Calculated properties

When an O vacancy plus N close to the interface between orthorhombic-phase Hf$_{0.5}$Zr$_{0.5}$O$_2$(100) and amorphous Al$_2$O$_3$ (0.7 Å from interface 1 on the amorphous Al$_2$O$_3$ side) is calculated with DFT-HSE06 (remark: one site in one model; the defect moves or rebonds away from this site; includes a wider rearrangement of the stack; not checked against measurements), the binding energy with respect to atomic N (positive = exothermic binding), q = +1 → +1 is 3.98 eV.
We ran HISS on an O vacancy with added N near the interface of Al2O3 on Al0.25Ga0.75N(0001) (0.8 Å into the amorphous Al2O3 from interface 1, the Ga face, (0001), of Al0.25Ga0.75N against Al2O3) (remark: one site in one model; a nearby site is lower; a lower state of another sort isn't counted; a lower structure may be missing; not checked against measurements) and found that its binding energy with respect to atomic N (positive = exothermic binding), q = +2 → +2 is 2.09 eV, its E$_b$ vs. free N atom (E$_F$ = E$_V$ of Al$_{0.25}$Ga$_{0.75}$N, positive when bound) is 2.71 eV and its E$_{bind}$(N) (isolated-atom reference, exothermic positive, E$_F$ at midgap of Al$_{0.25}$Ga$_{0.75}$N) is 4.06 eV.
We ran DFT-r2SCAN on V_O with added N near the a-HfO$_2$/a-InGaZn$_4$O$_7$ interface (6.7 Å from interface 1 on the amorphous InGaZn$_4$O$_7$ side) (remark: one site in one model; a lower structure may be missing; the defect moves or rebonds away from this site; includes a wider rearrangement of the stack; not checked against measurements) and found that its binding energy with respect to atomic N (positive = exothermic binding), q = +2 → +2 is 1.58 eV and its binding energy of N relative to a free N atom (positive if bound), Fermi level at midgap of amorphous InGaZn$_4$O$_7$ is 1.58 eV.
When model 3 of an N-containing O vacancy near the interface of SiO$_2$ on Si(001) (0.4 Å from interface 1 on the amorphous SiO$_2$ side) is calculated with DFT-r2SCAN (remark: one site in one model; the defect moves or rebonds away from this site; its rebonding leaves an atom further out short of a bond; not checked against measurements), the binding energy with respect to atomic N (positive = exothermic binding), q = 0 → 0 is 6.43 eV and the nitrogen binding energy referenced to the free atom for a Fermi level at the silicon conduction band edge (positive when bound) is 6.43 eV.